interstitial H near the Al2O3/Ge(001) interface, 0.3 Å into the Ge from interface 2, the lower (001) face of Ge against Al2O3, bonded to 1 O at charge +1, bonded to 1 O at charge -1 / TASK (remark: one site in one model; its rebonding leaves an atom further out short of a bond; the H stays a proton, with its electrons on the stack's own atoms; its depth differs with its charge; the same calculation in HSE06 missed its lab check) / effective correlation energy U (charge 0) -3.64 eV
interstitial H near the HfO2/Si(001) interface, lower Si(001)/HfO2 interface 2, 7.9 Å into the Si, charge +1 bonded to 2 Si, charge -1 bonded to 1 Si / HSE06 (remark: one site in one model; its depth differs with its charge; this method missed its lab check) / effective correlation energy U (charge 0) -0.13 eV
a Ga vacancy near the interface of Al2O3 on In0.5Ga0.5As(110), 1.0 Å into the In0.5Ga0.5As from interface 1, the upper (110) face of In0.5Ga0.5As against Al2O3, at a site bonded to 3 As + 1 O / HISS (remark: one site in one model; the defect moves or rebonds away from this site; includes a wider rearrangement of the stack; not converged with the cell's size; the same calculation in HSE06 missed its lab check) / effective correlation energy U (charge +2) -0.04 eV / effective correlation energy U (charge +1) 0.68 eV / effective correlation energy U (charge 0) -0.50 eV
As-for-Ga substitution near the interface of pseudomorphic In0.5Ga0.5As on InP(001), 5.2 Å into the In0.5Ga0.5As from interface 1, site bonded to 4 As / r2SCAN (remark: one site in one model; the same calculation in HSE06 missed its lab check) / effective correlation energy U (charge +1) 0.30 eV / effective correlation energy U (charge 0) 0.88 eV
a Ga vacancy near the interface of pseudomorphic Al0.25Ga0.75N on GaN(0001), 1.0 Å into the Al0.25Ga0.75N from interface 2, the N face, (000-1), of GaN against Al0.25Ga0.75N, at a site bonded to 4 N / HSE06 (remark: one site in one model; a broken-symmetry spin state; this method missed its lab check) / effective correlation energy U (charge 0) 0.69 eV
O at an interstitial site near the interface between (11-20)-oriented 4H-SiC and its SiO2 overlayer, 1.7 Å into amorphous SiO2 from interface 1, bonded to 1 O + 1 Si at charge 0 and to 2 Si at charge -2 / HSE06 (remark: one site in one model; its rebonding leaves an atom further out short of a bond; its depth differs with its charge; this method missed its lab check) / effective correlation energy U (charge -1) 1.16 eV
Zn-site Sn near the a-Al2O3/a-InGaZn4O7 interface, 2.7 Å from interface 2 in a-InGaZn4O7, coordinated by 4 O / HISS (remark: one site in one model; not converged with the cell's size; the same calculation in HSE06 missed its lab check) / effective correlation energy U (charge +1) -1.78 eV
V_Al near the interfaces of SiO2 on polar-terminated Al0.25Ga0.75N, 0.6 Å into the Al0.25Ga0.75N from interface 1, the metal face, (0001), of Al0.25Ga0.75N against SiO2, at a site bonded to 3 N + 1 O / TASK (remark: one site in one model; includes a wider rearrangement of the stack; a broken-symmetry spin state; the same calculation in HSE06 missed its lab check) / effective correlation energy U (charge +1) 0.07 eV / effective correlation energy U (charge 0) -0.77 eV
an As vacancy near the interface of pseudomorphic In0.5Al0.5As on In0.5Ga0.5As(001), 6.6 Å into the In0.5Ga0.5As from interface 1, at a site bonded to 2 Ga + 2 In / TASK (remark: one site in one model; the same calculation in HSE06 missed its lab check) / effective correlation energy U (charge +2) -0.51 eV / effective correlation energy U (charge +1) 1.47 eV
silicon vacancy (V_Si) in the vicinity of the Si(111)-Si3N4 interface, depth 7.0 Å in Si (interface 1), site coordinated by 4 Si / r2SCAN (remark: one site in one model; a nearby site is lower; a lower state of another sort isn't counted; not converged with the cell's size; the same calculation in HSE06 missed its lab check) / effective correlation energy U (charge -1) 0.36 eV / effective correlation energy U (charge -2) 0.41 eV
oxygen vacancy (V_O) in the vicinity of the SiO2/GaN(1-100) interface, 3.9 Å from interface 1 in a-SiO2, coordinated by 2 Si / r2SCAN (remark: one site in one model; the same calculation in HSE06 missed its lab check) / effective correlation energy U (charge +1) -0.90 eV
oxygen interstitial close to the amorphous HfO2/amorphous InGaZnO4 interface, 1.1 Å into the amorphous HfO2 from interface 2, bonded to 1 Hf + 1 O + 1 Zn at charge +2, bonded to 3 Hf at charge -2 / r2SCAN (remark: one site in one model; the same calculation in HSE06 missed its lab check) / effective correlation energy U (charge -1) -0.76 eV